DFT results

Crystal; Space group; Case; Theory; Remark; Result
fluorinated monoclinic HfO2(-111), with 18.3 F per nm²; -; F atom (bonded to W, and to Hf of the surface) of intact adsorbed WF6, coverage 0.76 per nm²; r2SCAN+rVV10; "the surface is metastable, as it has a lower form; a bond of the surface opens"; "d(F–W) 1.91 Å; F–Hf(surf) bond length 2.40 Å; height relative to the topmost heavy atom of the surface before adsorption 0.1 Å"
rutile SnO2; P42/mnm; In on Sn's site next to interstitial H, charge +1, spin 1/2, about C1 symmetry, nucleus: Sn with 6 O at 2.01 to 2.18 Å, 2.18 Å from the atom with the most spin; PBEsol on HSE06 geometries; -; net spin within the atom's Voronoi cell -0.005 electrons
titanium trialuminide; #139; unsupported nanowire of diameter 1.29 nm with its axis along [100], made, D0₂₂ structure, 32 atoms per repeat, Al24Ti8; PBEsol on rescaled r2SCAN geometries; not checked against measurements; "energy ΔE above the bulk crystalline phase (T = 0 K) 0.649 eV per atom; effective surface energy γ_eff at 0 K (excess energy per nominal area) 2.15 J m-2"
second transition state in the aqueous cleavage of the Si-C bond of SiF3-CH2OH (a cluster model of a low-k film, as made or after a plasma) by HF; -; "3 further explicit waters, etchant at 1 mol/L, associative path; at this point: Si-O forms, Si-C breaks and 3 H transfers"; ωB97M-V/SMD//B3LYP-D4; -; "Si-C Wiberg bond order (bond to the leaving group) 0.40; central Si atomic charge (IAO) 2.03 e; charge of the departing C atom in the intrinsic atomic orbital basis -0.42 e; Si-O WBO (bond being formed) 0.04"
C_i near the Al2O3/4H-SiC(0001) interface; -; 3.1 Å deep in amorphous Al2O3, counted from interface 1 (Si face (0001) of 4H-SiC), coordinated by 1 Al and 2 O at charge +2, by 4 Al at charge -4; HISS; "one site in one model; its depth differs with its charge; the same calculation in HSE06 missed its lab check"; E_t − E_v (+2/0), 4H-SiC 1.35 eV
oxidation of the Si–H bond in Si(OH)3-H by H2SO5 in aqueous solution; -; 3 extra explicit H2O, preassociated etchant at 1 mol/L, multistep oxidation; ωB97M-V/C-PCM//B3LYP-D4; this method missed its lab check; "Gibbs energy of activation at 25 °C taken as the largest increase from the reactants or any preceding minimum 100.6 kJ/mol; log10 of the Eyring rate constant per bond (s⁻¹) at 25 °C and 1 M preassociated etchant -4.8"
Zn2SnO4 (P4122) with H on 1.56% of the O sites (7.7×10²⁰ cm⁻³); -; periodic array of neutral dopants, site beside 3 Zn and 1 Sn, at the undoped r2SCAN lattice, site symmetry 1, no spin-orbit coupling; LAK on r2SCAN geometries; not checked against measurements; "ε_F − ε_c for rigid undoped-host bands at matched electron concentration 0.945 eV; Fermi-level density of states N(E_F) for the same number of electrons in rigid host bands 1.5e+21 per eV per cm³"
elemental silicon-I; -; Se_Si-Pt_Si associate, charge 0, spin 1, about C3v symmetry, nucleus: Si with 4 Si at 2.36 Å, 7.7 Å from the atom with the most spin, mean of 6 alike; HSE06 hybrid DFT; "the ground state is unsure; sensitive to the k-mesh; rough, as it's sensitive to the k-mesh; the isotropic part lacks core polarization"; "weakest principal silicon-29 hyperfine coupling -3.15 MHz; median-magnitude eigenvalue of A(²⁹Si) -3.24 MHz; ²⁹Si principal hyperfine coupling constant of largest magnitude -5.64 MHz"
wurtzite aluminium nitride; #186; Li_Al-B_Al associate, charge state -1, C1 symmetry; r2SCAN meta-GGA; further local modes may be missing; "⟨d(B–N)⟩ over 2 N neighbors of the defect B 1.627 Å; ⟨d(Li–N)⟩ over 3 N neighbors of the defect Li 1.958 Å; net μ_spin 1 μB"
SiH3CH3 on Ru/Si-terminated RuSi(110) (CsCl type) with 13.4 O/nm² precoverage; -; A = 0.97 nm²; RPBE//rev-vdW-DF2; "the same calculation in rev-vdW-DF2 missed its lab check on clean surfaces; the surface itself rearranges; the layer rearranges into a lower form than its reference; it may split as it lands; may include a further rebuilding of the surface"; adsorption energy, with more negative values meaning stronger binding 0.19 eV
bare α-Al2O3(0001); -; "surface O atom (bonded to 3 Al, and to Nb of the adsorbate; level with the adsorbate-free surface's top heavy atom; one of 3 alike) beside intact adsorbed NbCl5, coverage 0.73 per nm²"; PBEsol ΔSCF on r2SCAN+rVV10 geometries; "its lab check passed, but had no case like this; at best metastable, as a reacted form is lower"; "binding energy E_b of the oxygen 1s level with respect to the vacuum level of the surface without adsorbates (calibrated to one measured line) 536.35 eV; O 1s chemical shift referenced to the substrate's own O 1s line 0.89 eV"
hafnium zirconate; #7; La_Hf-F_O associate, polar orthorhombic phase, Hf and Zr in alternate (001) planes, charge -1, spin 1/2, on the O site with 1 Hf and 2 Zr at a mean 2.11 Å, about C1 symmetry, nucleus: Hf with 7 O at 2.05 to 2.23 Å, 3.38 Å from the atom with the most spin; HSE06 hybrid DFT; "hardly checked against measurements for such a metal; the isotropic part lacks core polarization"; "hafnium-177 hyperfine interaction tensor eigenvalue closest to zero 26.9 MHz; ¹⁷⁷Hf principal hyperfine coupling constant (middle by magnitude) 29.0 MHz; largest-magnitude principal value of the ¹⁷⁷Hf hyperfine tensor 29.9 MHz"